Computed values

1. α-cristobalite SiO2(101) with 4.9 single silanols per nm², N atom (in C4H13MoN2; bonded to 2 C and Mo; N-C 1.46 Å, N-Mo 1.90 Å) of the adsorbed product of the step O-Mo(NMe2)3* → O-MoH(NMe2)2* + MeN=CH2 (earlier: Mo(NMe2)4 binds at O-H and loses NMe2 as HNMe2), coverage 0.61 per nm²: r2SCAN ΔSCF on r2SCAN+rVV10 geometries (remark: its lab check passed, but had no case like this; not fully relaxed in its magnetic state; the product may have lower forms) core-level N 1s binding energy (from the vacuum level of the adsorbate-free surface, calibrated to one measured line) 404.12 eV
2. otherwise clean Si(001)-2×1, band of the Si-H stretch of SiH bonded to three Si (one mode per cell) at the reacting site before the step H* + Cl* → HCl(g) (at neighbouring atoms of two dimers in one row (Si-H and Ge-Cl)), 2.4 nm² cell: rev-vdW-DF2 (remark: not checked against measurements) infrared intensity (per cell, field normal to the surface) 8.2 km/mol